PbZr0.5Ti0.5O3(001) thin-film capacitor (polar tetragonal P4mm phase) with Ni-terminated NiAl(001) electrodes at zero bias (short circuit), 17 cation planes thick, ending in (Zr,Ti)O2, ordered alloy, CsCl-type NiAl strained to fit the film, abrupt single-domain model / r2SCAN+rVV10 (remark: not checked against measurements) / minimum principal strain of the electrode matched to the film (tensile positive) -1.3 % / maximum principal strain of the electrode matched to the film (tensile positive) -1.3 %
shorted MIM capacitor with a wurtzite ZnO(0001) dielectric and Ni(111) electrodes, 8 cation layers thick, fcc Ni strained to match the film, abrupt interfaces, single domain / r2SCAN+rVV10 (remark: not checked against measurements) / minimum principal strain of the electrode matched to the film (tensile positive) -0.5 % / maximum principal strain of the electrode matched to the film (tensile positive) -0.5 %